## CsAsBrF₃ (space group P1̄)
r2SCAN meta-GGA results
electron density of states mass: 9.0 m_e
effective density of conduction states at 300 K: 6.7e+20 per cm³
distance to the next conduction band: 0.01 eV
hole mass: 8.0 m_e
hole density of states mass: 11 m_e
effective density of valence states at 300 K: 9e+20 per cm³

## LiAlSnO₄ (lithium aluminum tin oxide) (space group Imma)
r2SCAN meta-GGA results
electron effective mass: 0.38 m_e

## RbMn₅Se₈ (rubidium manganese selenide) (space group C2/m)
r2SCAN meta-GGA results
magnetic moment: 1.43 μB/atom

## Y₂Te (yttrium telluride) (space group Pnma)
r²SCAN+rVV10 results
resistivity times mean free path along worst axis: 42.7 ×10⁻¹⁶ Ω m²
spin polarisation of current: -13 %

## Nb2V3Ge (space group R-3m)
r2SCAN meta-GGA results
electrons per atom (filled shells, Ge 4p): 3.1
band centre from the Fermi level (filled shells, Ge 4p): -3.74 eV

## NiPt₂Ge₃ (nickel platinum germanide) (space group C2/m)
r2SCAN meta-GGA results
colour CIELAB (L*): 80
colour CIELAB (a*): 0.00
colour CIELAB (b*): 2
colour CIELAB (C*): 2

## Fr₂HgF₄ (francium mercury fluoride) (space group I4/mmm)
r2SCAN meta-GGA results
energy above hull: 0.0 meV/atom
density: 7.37 g/cm³
formation energy with spin-orbit coupling: -2.358 eV/atom

## Y₂CoGe₂ (yttrium cobalt germanide) (space group C2/m)
r²SCAN with spin–orbit coupling results
magnetic anisotropy constant: 0.17 MJ/m³
magnetic anisotropy energy: 0.10 meV per magnetic atom
spin magnetisation: 0.06 T

## C₆H₁₀N₈S₂ (space group C2/c)
r²SCAN+rVV10 results
gap slope with pressure: -104 meV/GPa
calculated gap slope with log volume: 1.43 eV
calculated least direct gap slope with log volume: 1.62 eV
hydrostatic bulk modulus: 13.8 GPa

## YbNb(PO₄)₂ (space group C2/m)
r2SCAN meta-GGA results
resistivity times mean free path along worst axis: 239 ×10⁻¹⁶ Ω m²
spin polarisation of current: 100 %

## Pt2Ga3 (space group P-3m1)
r2SCAN meta-GGA results
formation energy: -0.64 eV/atom

## K₂MgFeCl₆ (potassium magnesium iron chloride) (space group C2/m)
r²SCAN+U shifted to the HSE06 gap results
onset of direct absorption at 1 per μm: 4.87 eV
calculated onset above band gap: 0.93 eV
onset of direct absorption at 10 per μm: 5.27 eV
direct absorption at 589 nm: 0.00 per μm
efficiency of an ideal solar cell 0.5 μm thick by direct absorption: 0.0 %

## ScSe (scandium monoselenide) (space group P6₃/mmc)
r2SCAN meta-GGA results
nearest neighbours (Sc–Se): 2.76 Å

## Ce2SiO4Te (space group Pbcm)
r²SCAN+U results
shear modulus: 49.7 GPa
Young's modulus: 130 GPa
Poisson ratio: 0.30
density: 6.29 g/cm³
hydrostatic bulk modulus: 109 GPa
universal anisotropy index: 0.12
measured: Ce2SiO4Te (orthorhombic): density 6.356 g/cm³ (single crystal, 153 K, calculated from X-ray cell)

## TiMnCoGe (space group F-43m)
r2SCAN meta-GGA results
volume: 12.0 Å³/atom

## La₂CuGa₃ intermetallic (space group Pmm2)
r2SCAN meta-GGA results
nearest neighbours (Cu–Ga): 2.45 Å
nearest neighbours (Ga–Ga): 2.51 Å
nearest neighbours (La–Ga): 3.28 Å

## ThHfFe₂H₆ (thorium hafnium iron hydride) (space group R3̄m)
r2SCAN meta-GGA results
nearest neighbours (Fe–H): 1.59 Å
nearest neighbours (Hf–H): 2.07 Å
nearest neighbours (Th–H): 2.44 Å

## K₂Ni₂NpSe₄ (potassium nickel neptunium selenide) (space group C2/m)
r2SCAN meta-GGA results
site moments (Ni): -1.09 μB
site moments (Np): 3.47 μB

## C₁₆H₂₈MnN₁₀O₁₀ (space group P1̄)
r²SCAN+rVV10 results
magnetic moment: 0.08 μB/atom

## Sc₅NiRh₄ intermetallic (space group P4/mmm)
r2SCAN meta-GGA results
colour CIELAB (L*): 71
colour CIELAB (a*): 10
colour CIELAB (b*): 16
colour CIELAB (C*): 20

## Fe₃Pd₆Cu₂ intermetallic (space group C2/m)
r²SCAN with spin–orbit coupling results
magnetic anisotropy constant: 1.11 MJ/m³
magnetic anisotropy energy: 0.35 meV per magnetic atom
magnetic anisotropy field: 3.1 T
magnetic hardness parameter: 1.33
bound on the energy product: 156 kJ/m³
spin magnetisation: 0.89 T

## MnAu₂ intermetallic (space group Pnma)
r2SCAN meta-GGA results
field gradient Vzz (Mn): 1.06 ×10²¹ V/m²
field gradient's asymmetry (Mn): 0.94
quadrupole coupling size (Mn): 8.46 MHz
highest NQR line (Mn): 2.26 MHz

## Ca₄ZrN₄ (calcium zirconium nitride) (space group P1̄)
r2SCAN meta-GGA results
bulk over shear modulus: 2.14
longitudinal sound speed: 6.72 km/s
transverse sound speed: 3.61 km/s
mean sound speed: 4.03 km/s
Debye temperature: 467 K
minimum lattice thermal conductivity: 1.2 W/(m K)

## C4H7N5O (space group P-1)
r²SCAN+rVV10 results
calculated least direct gap: 3.22 eV